Calculated properties

Within PBEsol, rhombohedral lithium calcium magnesium chloride (Li<sub>2</sub>CaMgCl<sub>6</sub>) (R3) is found to have a Hill-averaged shear modulus G<sub>H</sub> of 15.96 GPa, an isotropic Young's modulus in the Voigt–Reuss–Hill (VRH) scheme of 41.28 GPa, an elastic constant C<sub>11</sub> of 53.46 GPa, an elastic constant C<sub>12</sub> of 23.15 GPa and an elastic constant C<sub>13</sub> of 22.57 GPa. Within MS-PBEl, monoclinic Ge<sub>6</sub>Si<sub>5</sub>C<sub>3</sub> (Cm) is found to have an average DOS within approximately ±0.4 eV of the Fermi level of 0.051 states/eV per atom. monoclinic SiIBr<sub>2</sub> (C2/m) was studied in MACE-MPA-0+D3(BJ) (machine-learned potential), where its formation energy per atom equals -0.93 eV/atom. Within r2SCAN, theta-Al<sub>2</sub>O<sub>3</sub> (applied [100]–[010] shear of +1.12%) (remark: doubtful: the differences between the cells may be largely numerical noise or rounding) is found to have a CBM effective mass of 0.39 m₀. Nb2MoReS8 (P3m1) was studied in rVV10, where its formation energy per atom equals -0.91 eV/atom. Within r2SCAN+rVV10, NiTa2H12 (P-1) is found to have a mean atomic volume of 6.1 A^3/atom. Within SCAN, cubic intermetallic Re<sub>3</sub>Ir (Pm-3m) (+2% (001) biaxial strain) is found to have a mean atomic volume of 14.4 A^3/atom. Within r2SCAN+rVV10, Zr4C2AsSe (P-6m2) is found to have an average DOS within approximately ±0.2 eV of the Fermi level of 0.365 states/eV per atom. monoclinic PtMo<sub>3</sub>S<sub>7</sub>Te (Pm) was studied in rev-vdW-DF2, where its mean atomic volume equals 19.9 A^3/atom. Within r2SCAN, Ba2BiSbO6 (Cm) is found to have an absorption edge at α = 10 μm⁻¹ of 2.064 eV, an optical reflectance for 589 nm light of 20.12 %, a n(589 nm) of 2.502, a n(193 nm) of 2.199 and a k at 193 nm of 0.793. Y2Ni4AlSi3 (P-4m2) was studied in PBEsol, where its mean atomic volume equals 14.8 A^3/atom. Within rev-vdW-DF2, monoclinic MoWSSe<sub>3</sub> (Pm) (+1.6% uniaxial deformation along [010], cell otherwise fixed) is found to have a hole conductivity effective mass (directional harmonic mean) of 0.892 m₀, an energy difference ΔE with respect to the unstrained lattice of 2.802 meV/atom and a uniaxial stress σ (positive in tension) of 2.917 GPa. Within r2SCAN+D3(BJ), NbPt4Se8Te2 (P3m1) (at 1 GPa) is found to have a volume change of -3.000 %. Within PET-MAD-S 1.6+D3(BJ) (machine-learned potential), PS3F (Pc) is found to have a Hill-averaged shear modulus G<sub>H</sub> of 3.40 GPa, an isotropic Young's modulus in the Voigt–Reuss–Hill (VRH) scheme of 9.21 GPa and a ν<sub>VRH</sub> of 0.355. Within LDA, monoclinic Sc<sub>2</sub>Y<sub>3</sub>SiTe<sub>5</sub> (C2/m) (-0.8% (010) biaxial strain) is found to have a calculated band gap E<sub>g</sub> of 0.00 eV. monoclinic strontium silver sulfide (SrAg<sub>2</sub>S<sub>2</sub>) (C2/c) was studied in HSE06, where its calculated min. direct gap equals 1.842 eV.